Simulation summary

[transition-state theory on ωB97M-V//r2SCAN+rVV10] amorphous Si3N4, surface groups: 4.3 NH2/nm² + 4.3 NH/nm², reaction [C8H17O3P]H* + Hf(NMe2)4 → [C8H17O3P]Hf(NMe2)3* + HNMe2 (Hf(NMe2)4 = tetrakis(dimethylamido)hafnium) at a full inhibitor layer of octylphosphonic acid (bound by OctPO3H2 + NH2* → PC8H18O3* + NH3; 4.3 per nm²), at a gas pressure of 10 Pa, in a 1.16 nm² simulation cell (remark: not checked against measurements; from a constrained structure, not a true saddle; its edge-sharing tetrahedra may be unusually reactive; one patch of a glass that a learned potential made; the final products' energy is unknown; the slab has a lower form; with estimated vibrations): log10(net TOF / s⁻¹) at 150 °C, without competing reactions = -40.9, log10(net TOF / s⁻¹) at 250 °C, without competing reactions = -34.4, log10(net TOF / s⁻¹) at 350 °C, without competing reactions = -29.9